Formula  Space group  Method  Result
CoNiPt14  Amm2, #38  r2SCAN  V/N 14.9 A^3/atom
Mg2Pt  I4/mcm, #140  r2SCAN  bulk modulus B 76 GPa
CsNbSBr4  C2, #5  HSE06  calculated bandgap energy 2.70 eV
K2GaTiCl6  P-1, #2  r2SCAN+U+rVV10 shifted to the HSE06 gap  long-wavelength refractive index 1.86; ε_∞ 3.45; index of refraction at 589 nm 1.93; Δn (long-wavelength limit) 0.030; Δn at 589 nm 0.038; Abbe number (ν_d) 13